DFT results

r2SCAN run on Zr4Ti2Ge3 in Amm2 finished: energy of formation = -0.6 eV per atom
r2SCAN run on SrHOI in P6_3mc finished: mean electron mass = 0.36 electron masses
LDA run on merenskyite (palladium ditelluride), chlorine substituting for tellurium, 1 in 36 (remark: doubtful: it includes the strain energy of another functional's geometry) finished: substitution energy = -0.2 eV
HSE06 run on Ti2CO in P4/mmm finished: calculated band gap = 0.0 eV
r2SCAN run on NpOSe in P4/nmm, neutral selenium monovacancy, 24-atom cell, from the pure elements finished: defect formation energy = 0.3 eV
r2SCAN run on ScNiAlO4 in Imma, neutral scandium monovacancy, 28-atom cell (remark: not the ground state) finished: mean outward shift of the defect site's first shell of neighbours = 0.094 Å, largest shift of a host atom = 0.213 Å
BEEF-vdW run on (001)-oriented Ti5Ru6As surface in Immm, 19.3 Å film (remark: doubtful: it includes the strain energy of another functional's geometry) finished: surface energy = 2.7 J/m²
LDA run on Rb2ZnAsH in P21/m, (010) surface, 8.4 Å film finished: ionization potential = 2.7 eV
HSE06 run on CsHgInCl6 in P312, (11-20) surface, 10.1 Å film finished: calculated smallest direct gap = 4.307 eV
PET-OMAD-S (machine-learned potential) run on VRh8 in I4/mmm finished: bulk modulus = 273 GPa
PBEsol run on (110)-oriented AgZn4 surface in C2/m, 10.5 Å film finished: calculated band gap = 0.0 eV
PBEsol run on Cr2Fe4AlGa in P-4m2 (remark: doubtful) finished: density of states within about 0.4 eV of the Fermi level = 0.874 states/eV per atom, spin polarisation near the Fermi level = -19.11 %, largest spin moment on one atom = 2.234 μB, energy of mixing from CrFe2Al and CrFe2Ga in the F-43m structure = 0.142 meV/atom